Calculations on BaAg2Ga in R-3m, No. 166 with DFT-LDA yield a volume of 24.7 Å³/atom.
When MnNi2Ga (Fm-3m) is measured, the saturation moment per atom is 1.04 μB. With r2SCAN+rVV10, we obtain for L21 MnNi2Ga a magnetic moment of 1.18 μB/atom.
Calculations on NaPCO in R-3, No. 148 with r2SCAN meta-GGA yield a density of 2.136 g/cm³, a mean distance to the nearest neighbour of 1.779 Å, a lattice constant a of 14.72 Å, a lattice constant c of 6.113 Å and a mean distance from the P site to its 2 nearest neighbours of 1.657 Å.
With GGA-PBEsol, we obtain for Cu3AuZn4 in P4/mmm, No. 123 a volume of 13.1 Å³/atom.
With vdW-DF3-opt2, we obtain for In2ZrBr6 in P-3m1 an electron effective mass of 0.80 m_e.
With GGA-PBEsol, we obtain for BaLa2TiO6 in R3, No. 146 an electron effective mass of 2.64 m_e.
Calculations on Ga3Al2N2P3 in R3m, No. 160 with GGA-PBEsol (remark: doubtful: differences from other cells or methods may come from unequal k-meshes, smearings or other settings; without LO-TO splitting) yield a highest zone-center phonon of 677 cm-1.
With MACE-MPA-0 (machine-learned potential), we obtain for Hg3ZnSeTe3 in Pm a bulk modulus of 37 GPa.
Calculations on RhPt2Sn in P4/mmm, No. 123 (+2.4% [110] uniaxial strain, lateral dimensions fixed) with r2SCAN-L yield a density of states within about 0.2 eV of the Fermi level of 0.713 states/eV per atom and a mean Fermi velocity of 2.770 10⁵ m/s.
With DFT-LDA, we obtain for TiSnSe4 in C2/m, No. 12 ((100) plane strained biaxially by -1.2%) a density of states within about 0.2 eV of the Fermi level of 0.389 states/eV per atom, an energy relative to the unstrained cell of 1.799 meV/atom and a mean in-plane stress, positive in tension of -1.180 GPa.
Calculations on TiWAl in I4mm, No. 107 with optB88-vdW yield a lowest optical phonon at the zone centre (negative if imaginary) of 191.6 cm⁻¹.
Calculations on Ir3Ga2Al in P4/mmm, No. 123 ((001) plane strained biaxially by -0.75%) with HSE06 hybrid DFT yield an energy relative to the unstrained cell of 1.772 meV/atom and a mean in-plane stress, positive in tension of -2.921 GPa.
With GGA-PBEsol, we obtain for TaRuCo in P6_3/mmc, No. 194 (uniaxial strain ε = +3% along [0001]) a lowest optical phonon at the zone centre (negative if imaginary) of 90.84 cm⁻¹.
Calculations on Au2AgGa2 in P-3m1, No. 164 with LDA (VWN) yield a density of states within about 0.2 eV of the Fermi level of 0.291 states/eV per atom.
Calculations on In2GaP3 in I-4m2, No. 119 (at 4 GPa) with HSE06 hybrid DFT yield a computed band gap of 1.92 eV.
With HSE06 hybrid DFT, we obtain for La2InTe in P4/mmm, No. 123 an elastic constant C44 of 14.74 GPa.